a-InGaZnO4, Ga atom (bonded to 4 O; 3.72 Å from the defect) at an O vacancy (charge +2; the missing O was bonded to 1 Ga and 3 Zn; nearest metals Zn at 2.1 Å, Zn at 2.6 Å, Zn at 2.7 Å, Ga at 2.9 Å and In at 3.5 Å) by r2SCAN (remark: not checked against measurements; a learned potential made the glass; without the cell's charged background, about 0.2 eV higher per unit of positive charge; with the core hole its sign may differ) → initial-state gallium 1s core-electron binding energy minus its mean value in the film without defects 0.20 eV, Ga 1s BE shift (initial state only, same atom, defective minus pristine) 0.30 eV